First-principles data

DFT (r2SCAN) predicts that Sc3RhGaAl2Si2 (No. 38) has an elastic constant (C44) of 74.9 GPa, an elastic constant (C55) of 105 GPa and an elastic constant (C66) of 104 GPa.
DFT (r2SCAN) gives La3Pd8Ga3 (No. 12) a resistivity times mean free path along worst axis of 31.5 ×10⁻¹⁶ Ω m².